Computed values

r2SCAN+rVV10 run on a-SiO2 with a low mass density, reaction Si-O + HF → Si-F + H-O of one molecule with one Si-O bond, for one representative 1.62 Å Si–O bond, attacked Si coordinated by 4 O, leaving O by 2 Si, Si–O–Si angle 129° (remark: barely checked against measurements; the glass is a bond-switching model; probably about 0.2 eV too low, to judge by coupled cluster on molecules) finished: TS energy (relative to the isolated molecule and bare glass) = 0.85 eV, activation energy Ea from the lowest-energy pre-reaction state at the bond = 1.30 eV